Computed values

formula  system  theory  remark  ⁴³Ca hyperfine tensor eigenvalue of smallest absolute value [MHz]  principal ⁴³Ca hyperfine coupling of middle magnitude [MHz]  largest-magnitude principal value of the ⁴³Ca hyperfine tensor [MHz]
wurtzite aluminum nitride  Ca-Ca pair (Ca_Al–Ca_Al), charge 0, spin 1, about C1 symmetry, nucleus: Ca with 4 N at 2.18 to 2.25 Å, part of the defect, 2.21 Å from the atom with the most spin  HSE06  the isotropic part lacks core polarization  -4.52  -4.58  -16.7